Calculated properties

When hexagonal ScZn2Se3F (space group P-6m2) (at 4 GPa) is calculated with PET-OMAD-S (machine-learned potential), the volume is 16 Å³/atom.

When tetragonal CdSnGe2O4 (space group I4mm) (fixed MgSnGe2O4 cell) is calculated with HSE06, the calculated smallest direct gap is 1.490 eV.